DFT results

At the r²SCAN + SOC level, ilmenite NaSbO3 shows an energy separation of the spin-split valence bands of 0.00 meV, a spin-splitting coefficient α_VB of 0.00 eV Å, a spin-splitting energy ΔE (CB) of 0.00 meV and a spin-splitting parameter α of the conduction band of 0.00 eV Å.